| crystal | case | method | remark | ¹⁷O quadrupole coupling constant (C_Q) [MHz] | ηQ |
|---|---|---|---|---|---|
| amorphous InGaZnO₄ cooled from the melt at 270 K/ps | O atom (bonded to 1 In and 2 Zn; 3.81 Å from the defect) at interstitial H (charge -1; as a hydroxyl; nearest metals Zn at 2.4 Å, Ga at 2.4 Å, Ga at 2.5 Å, In at 2.7 Å and Zn at 2.7 Å) | r2SCAN | such values missed their lab check; a learned potential made the glass; the structure isn't a minimum in HSE06; it may ionize in a larger cell; metals trap two of the electrons, and in HSE06 such forms are almost never as stable as charge +1; the sign means little, as η is near 1 | -4.40 | 0.90 |